{"formula": "Ce3FeAlS7", "sg": "No. 173", "case": "point defect V_{S} (q = 0) (site 1 of 3), 24-atom cell", "xc": "PBEsol", "density of states N(E) averaged over approximately EF ± 0.4 eV [states/eV per atom]": 2.301, "spin polarisation near the Fermi level [%]": 55.78, "net spin magnetic moment per cell [μ_B]": 8.014, "maximum local spin moment [μ_B]": 2.131}